Calculations on NbTaCN (Pmn2₁) with PBEsol+DMFT yield a largest lasting magnetic moment of any d shell in the paramagnetic regime of 0.000 Bohr magnetons, a largest equal-time local magnetic moment of any d shell of 1.632 Bohr magnetons and a quasiparticle mass enhancement factor m*/mb of 1.035.

With PBEsol+DMFT, we obtain for Co4AlIn2Ge (Pmmm) (+3% biaxial strain in the (001) plane) a largest lasting magnetic moment of any d shell in the paramagnetic regime of 0.419 Bohr magnetons, a largest equal-time local magnetic moment of any d shell of 1.418 Bohr magnetons and a quasiparticle mass enhancement factor m*/mb of 1.775.

Calculations on rutile vanadium dioxide (P4₂/mnm) with PBEsol+DMFT yield a largest lasting magnetic moment of any d shell in the paramagnetic regime of 0.650 Bohr magnetons, a largest equal-time local magnetic moment of any d shell of 1.575 Bohr magnetons and a quasiparticle mass enhancement factor m*/mb of 2.022.

With PBEsol+DMFT, we obtain for Pt₃RhCa₂ (R3̄m) (sheared by +6.75% between the [11̄00] and [0001] axes) a largest lasting magnetic moment of any d shell in the paramagnetic regime of 0.054 Bohr magnetons, a largest equal-time local magnetic moment of any d shell of 1.125 Bohr magnetons and a quasiparticle mass enhancement factor m*/mb of 1.058.